crystal	symmetry	functional	formation energy from the elements [eV atom⁻¹]
triclinic AgCu₂RuF₈	No. 2	r²SCAN	-1.70
orthorhombic La₅Ir₂Pt₂	No. 64	r²SCAN	-0.95
orthorhombic Ag₂BrF₂	No. 71	r²SCAN	-0.98
hexagonal CaNi₃ZnC	No. 191	r²SCAN	-0.26